Computed values

| compound | space group | case | functional | remark | result |
|---|---|---|---|---|---|
| gaseous GaH2(OMe)⁺ | - | doublet, cation of: dihydrido(methoxo)gallium | ωB97X-D3(BJ) | - | center-to-ligand Ga-H separation 1.529 Å; Ga–O distance 1.988 Å; bond angle ∠(H–Ga–H) 153 °; angle H-Ga-O 103 ° |
| hydroxylated α-cristobalite SiO2(101) with 4.9 single silanols per nm² | - | reaction O-HfCl3* + iPrOH → O-HfCl2(OiPr)* + HCl (co-reactant's ligand exchange; following O-H* + HfCl4 → O-HfCl3* + HCl; the grafted Hf is bonded to one O and one OH of the surface), 1.63 nm² cell | transition-state theory on RPBE//r2SCAN+rVV10 | r2SCAN+rVV10 missed its lab check on barriers; the products lie above the transition state | base-10 logarithm of the rate constant (s⁻¹) at 400 °C, with the adsorbed state as the initial state 8.2 |
| HNMe2 adsorbed on bare In0.5Ga0.5As(110) | - | coverage 0.69 per nm², intact | RPBE-D3//r2SCAN+rVV10 | the same calculation in r2SCAN+rVV10 missed its lab check; the alloy is an ordered stand-in | adsorption energy, defined as E(adsorbate/surface) − E(surface) − E(free adsorbate) -1.20 eV |
| CH3CHCHCH2* on Rh(211) | - | - | rev-vdW-DF2 | this method missed its lab check | formation energy relative to CH4(g) and H2(g) 1.69 eV |
| monoclinic hafnium(IV) oxide | P21/c, No. 14 | substitutional Cu on the Hf site, charge +1, spin 1, about C1 symmetry, nucleus: O with 3 Hf at 2.03 to 2.17 Å, 2.82 Å from the atom with the most spin | HSE | a lower, rearranged state exists; the ground state is unsure | ¹⁷O hyperfine coupling (A_xx + A_yy + A_zz)/3 -2.56 MHz; oxygen-17 anisotropic hyperfine constant b, defined by A∥ = a + 2b -2.50 MHz; electric quadrupole interaction constant eQV_zz/h of O-17 1.74 MHz; nuclear quadrupole coupling asymmetry η 0.68; net spin within the atom's Voronoi cell 0.026 electrons; atomic s spin population ρ_s (PAW sphere) 0.001 electrons |
| Σ5 (210)[001] symmetric tilt grain boundary in bcc W | - | - | r²SCAN | not checked against measurements | work of separation, W_sep 5.21 J m⁻² |
| lone chromium adatom on suspended monolayer 1H-MoSe2 with one Mo vacancy and its entire first Se coordination shell of six atoms also vacant | - | - | r2SCAN+rVV10 | this method missed its lab check; the empty opening is metastable; a lower state that displaces an atom of the sheet isn't counted | maximum binding energy over all sites, relative to the free atom (positive = bound) 4.65 eV; E_f at the lowest-energy site (μ_Cr = bulk Cr) -0.90 eV; relative energy of the deepest site (zero: adatom on pristine sheet) -3.50 eV |
| SiO2 on InGaZnO4 (both amorphous) | - | Si atom (bonded to 3 O at 1.64 to 1.68 Å and 1 N at 1.69 Å; bonded to the added N; at the interface) at an O vacancy with added N (charge -1; 0.9 Å into the amorphous InGaZnO4 from the interface) in a stack | HSE | one small model of the interface | ground-state IAO charge of Si 1.63 e |
| Si(111), with one H on each top Si atom, after replacing 7.8 H per nm² by F | - | removal of one surface atom as SiF4(g), 1.15 nm² cell | RPBE//r2SCAN+rVV10 | not checked against measurements; an upper bound | E_rem, lowest value among the sites found, any ligands sourced from the surface 3.88 eV |
| NiAl (CsCl structure) Σ3 (112)[1-10] STGB containing Ti substituted for Al | - | 2.49 solute atoms per nm² | PBEsol + Landauer transport | the same calculation in r2SCAN missed its lab check on pure metals' clean boundaries; may not be converged | solute-induced increase in specific grain boundary resistance 0.275 fΩ m²; ASR (area-specific resistance) 0.556 fΩ m²; average electron reflection coefficient 36.9 %; Landauer conductance per unit area 0.6632 ×10¹⁵ S/m² |
| amorphous TiO2 with 4.1 OH/nm² | - | tetrakis(dimethylamido)titanium adsorbed on a full inhibitor layer of bis(dimethylamino)dimethylsilane (bound by SiMe2(NMe2)2 + H* → SiC4H12N* + C2H7N; 2.0 per nm²), 1.46 nm² cell | r2SCAN+rVV10 | one patch of a glass that a learned potential made | shortest adsorbate–surface H–O distance (H of the adsorbate, O of the surface) 2.34 Å; z(Ti, precursor) − z(top heavy atom, undisturbed layer) 0.9 Å; q_Bader of the adsorbed molecule 0.02 e |
| free pair of neutral aluminum and tungsten atoms | - | lowest electronic state found, relative to the separate atoms | scalar-relativistic r2SCAN | not checked against measurements; lacks spin-orbit coupling, which matters here | potential energy of interaction with the atoms 0.9 Å apart 177.9 eV; potential energy of interaction with the atoms 1 Å apart 114.7 eV; potential energy of interaction with the atoms 1.1 Å apart 73.83 eV; potential energy of interaction with the atoms 1.2 Å apart 47.42 eV; potential energy of interaction with the atoms 1.3 Å apart 30.75 eV; potential energy of interaction with the atoms 1.4 Å apart 20.12 eV |
| amorphous InGaZnO4 | - | Ga atom (neighbours O at 1.83, 1.85, 1.85 and 1.92 Å; nearest metal Zn at 3.05 Å; 3.78 Å from the defect) at an O vacancy (charge +2; the missing O was bonded to 2 In, 1 Ga and 1 Zn; nearest metals Ga at 2.1 Å, In at 2.4 Å, Zn at 2.6 Å, In at 2.8 Å and Zn at 3.2 Å) | LAK ΔSCF on r2SCAN geometries | not checked against measurements; a learned potential made the glass; includes a lasting rearrangement of the glass; without the cell's charged background, about 0.2 eV higher per unit of positive charge | Ga 2p core-level shift (CLS) from the mean Ga binding energy in the pristine film 0.28 eV |
| amorphous mixed oxide of indium, gallium and zinc in the atomic proportions 5:1:6 | - | H atom (neighbours In at 1.89 Å (which has 5 O), In at 2.00 Å (5 O), In at 2.18 Å (5 O); nearest O at 2.51 and 2.53 Å) at interstitial H (charge -1; as H on metal; nearest metals In at 1.9 Å, In at 2.0 Å, In at 2.2 Å, Zn at 2.9 Å and In at 3.5 Å) | r²SCAN | such values missed their lab check, which had only other elements; a learned potential made the glass; usually not the lowest form at this charge; includes a lasting rearrangement of the glass | ²H NMR quadrupolar coupling parameter C_Q 0.048 MHz; asymmetry parameter of the nuclear quadrupole interaction 0.65 |
| Si0.5Ge0.5(100), with OH on each dimer's Si and H on its Ge, on alternate sides of the row | - | reaction BuSH → SBu* + H* (by S-H scission, opening one of the surface's Si-Ge bonds; BuSH = butanethiol), 1.22 nm² cell | rev-vdW-DF2//r2SCAN+rVV10 | not checked against measurements; one random arrangement of the alloy | E(adsorbed products) − E(separated reactants) -0.70 eV |
| non-crystalline In-Ga oxide of metal composition In:Ga = 1:1 | - | O atom (bonded to 1 In and 2 Ga; 3.06 Å from the defect) at interstitial H (charge -1; as H on metal; nearest metals In at 1.8 Å, Ga at 2.7 Å, In at 2.8 Å, Ga at 2.9 Å and Ga at 3.1 Å) | LAK on r2SCAN geometries | such values missed their lab check; a learned potential made the glass; usually not the lowest form at this charge | ¹⁷O QCC (C_Q) 4.80 MHz |
| vapor-phase ligand metathesis of TiF4 with Si2H6 giving TiHF3 and SiH3SiH2F | - | - | transition-state theory with Eckart tunneling on PBE0-D3(BJ)//ωB97X-D3(BJ) | not checked against measurements | decadic logarithm of the reaction rate constant in cm³ per molecule per second at 100 °C in the high-pressure limit -28.7; decadic logarithm of the reaction rate constant in cm³ per molecule per second at 200 °C in the high-pressure limit -25.5; decadic logarithm of the reaction rate constant in cm³ per molecule per second at 300 °C in the high-pressure limit -23.4; decadic logarithm of the reaction rate constant in cm³ per molecule per second at 400 °C in the high-pressure limit -21.9 |
| acetylacetonate (acac) adlayer on Mo(321) | - | 1.11 nm² cell, acac: acetylacetonate | r2SCAN+rVV10//rev-vdW-DF2 | not checked against measurements | ΔE_f per adsorbate at θ = 0.9 nm⁻² (ref. CH4(g), H2O(g), H2(g)) 2.22 eV; ΔE_f per adsorbate at θ = 1.8 nm⁻² (ref. CH4(g), H2O(g), H2(g)) 2.18 eV; ΔE_f per adsorbate at θ = 2.7 nm⁻² (ref. CH4(g), H2O(g), H2(g)) 2.54 eV; ΔE_f per adsorbate at θ = 3.6 nm⁻² (ref. CH4(g), H2O(g), H2(g)) 2.87 eV |
| antifluorite dirhodium phosphide | - | r2SCAN structure | r²SCAN | - | Sharvin conductance per unit area through the (001) plane 0.800 ×10¹⁵ S/m²; Sharvin conductance per unit area through the (110) plane 0.770 ×10¹⁵ S/m²; Sharvin conductance per unit area through the (111) plane 0.782 ×10¹⁵ S/m² |
| aqueous Ge(SiH3)(OH)2-SiH3 + H3PO4 reaction (Ge–Si cleavage, SiGe cluster model) | - | 3 further explicit waters, etchant at 1 mol/L, direct path with no adduct | r2SCAN-D4/SMD//B3LYP-D4 | this method missed its lab check; the change with temperature is unreliable; ωB97M-V's barriers for Ge and SiGe are far above those from measured etch rates | log₁₀(k_TST/s⁻¹) per bond (80 °C, [etchant] = 1 M) -10.7; log₁₀(k_TST/s⁻¹) per bond (160 °C, [etchant] = 1 M) -8.5 |
| C dangling bond back-bonded to three Si atoms near the interface of SiO2 on the polar (0001) and (000-1) faces of 4H-SiC | - | 0.8 Å into the 4H-SiC from interface 2, the C face, (000-1), of 4H-SiC against SiO2, total charge 0, reaction: C• + H2 → C-H + H | LC-ωPBE | one path at one site in one model; the same calculation in HSE06 missed its lab check | initial-state energy relative to the isolated neutral dangling bond and gas-phase H2 0.06 eV; energy of the transition state with respect to the neutral dangling bond plus free H2 0.80 eV; energy of the final state with respect to the neutral dangling bond plus free H2 0.06 eV; reaction energy for infinitely separated reactants and products 0.02 eV |
| Cu2O(100) with 5.6 bridging OH per nm² (a model of copper's native oxide) | - | reaction O-H* + TiCl4 → O-TiCl3* + HCl, 1.43 nm² cell | r2SCAN+rVV10 | - | atoms-in-molecules (AIM) charge of the reacting O atom at the transition state -1.21 e; atoms-in-molecules (AIM) charge of the reacting H atom at the transition state 0.58 e; atoms-in-molecules (AIM) charge of the reacting Ti atom at the transition state 2.05 e; atoms-in-molecules (AIM) charge of the reacting Cl atom at the transition state -0.70 e |
| the gas-phase dissociative electron attachment e⁻ + Zr(OiPr) → Zr + OiPr⁻ | - | - | PBE0-D3(BJ)//ωB97X-D3(BJ) | not checked against measurements; an atom's spin-orbit lowering may be too small | thermodynamic threshold (T = 0 K) 3.19 eV |
| transition state of the gas-phase oxidative addition Ir(acac)(CO)2 + CH3CH2I → Ir(C2H5)(acac)I(CO)2 | - | singlet path; acac: acetylacetonate | ωB97X-D3(BJ) | - | C···I separation in the bond undergoing cleavage 2.55 Å; breaking-bond C-I MBO 0.64; length of the developing iridium–carbon bond 2.67 Å; Mayer bond order of the developing iridium–carbon bond 0.32; length of the developing iridium–iodine bond 2.72 Å; Mayer bond order of the developing iridium–iodine bond 0.52 |
| cyclo[C(CH2)CHCHCHCH] adsorbed on Si-terminated PtSi(011) (axes b < a < c) | - | - | rev-vdW-DF2 | - | zero-point energy change on adsorption (ΔZPE) 0.06 eV; Bader charge on the adsorbate (net) -1.06 e; ΔΦ (after minus before adsorption) at one adsorbate per 1.58 nm² -0.34 eV; top harmonic vibrational frequency of the adsorbed species 3134 1/cm |
| Mg and Ta co-doped wurtzite AlN (8.33% and 4.17% of cation sites, respectively) | - | stress-free, one quasi-random Al42Mg4Ta2N48 cell, uniform polarization reversal through the layered hexagonal structure | HSE06 on r2SCAN+rVV10 geometries | - | calculated bandgap (at the transition state) 2.9 eV |
| perovskite SrHfO3 supercell of 8 formula units with 1 Hf replaced by Al and another 1 by Ta | - | lowest arrangement found, stress-free, space group P-1, pseudocubic axes a ≤ b ≤ c | GGA-PBEsol | the same calculation in r2SCAN+rVV10 missed its lab check | ω_soft (E ∥ a) 64 1/cm; soft-mode wavenumber along b 64 1/cm; c-axis soft-mode frequency 64 1/cm; soft-mode fraction of the ionic dielectric constant along a 0.12; b-axis soft-mode contribution normalized to the b-axis ionic dielectric constant 0.23; soft-mode fraction of the ionic dielectric constant along c 0.15 |
| F-covered AlN(0001) (3 F per 4 topmost Al) | - | Cl atom (bonded to Al of the surface) of reacted AlMe2Cl (split into C2H6Al (on Al and F) and Cl (on Al)), coverage 1.00 per nm² | r2SCAN on r2SCAN+rVV10 geometries | the slab has an unscreened polarization field; other products may be lower | ground-state q_Bader(Cl) -0.79 e; Q_Bader of Cl (final state, incl. core-hole charge) 0.01 e; adsorbate Bader electron gain in the core-hole state (overstates charge transfer) 0.17 |
| TiSi2 | Fddd | randomly placed Si atoms on Ti sites, 11.9 per 100 lattice sites, or 36% of the Ti sites | r2SCAN on PBEsol geometries | the lattice partly rebuilt itself on relaxing; a cell changed shape, which a film might not allow; not fully relaxed | g(E_F), electronic density of states per atom at the Fermi level 0.37 states/(eV atom) |
| chlorine adatom layer on (110)-oriented tetragonal-phase MoSi2 with Mo/Si surface termination | - | 1.25 nm² cell | rev-vdW-DF2 | at best metastable in rev-vdW-DF2 | surface work function at 12.8 adsorbates/nm² 5.70 eV; average Bader charge per adsorbate at a coverage of 12.8 nm⁻² -0.56 e |
| Si(CH3)3(OC(CH3)(CHC(CH3)(O)))* → Si(CH3)2(OC(CH3)(CHC(CH3)(O)))* + CH3* on the Ru(0001) surface | - | - | harmonic transition-state theory on RPBE//rev-vdW-DF2 | - | log10 of the reverse rate constant in s⁻¹ at 300 °C, per site at unit coverages 0.0; log₁₀ of the surface reaction probability per collision from the gas phase at 300 °C -20.8 |
| HfSiO4 on Si(001) | - | Si atom (bonded to 3 Si at 2.32 to 2.37 Å; 0.0 Å from the defect's centre; 0.7 Å into the Si from the interface) at a Si dangling bond (backed by three Si) (charge 0; spin moment 1 μB; 0.7 Å into the Si from the interface) in a stack | HSE | one small model of the interface | ground-state IAO charge of Si -0.03 e |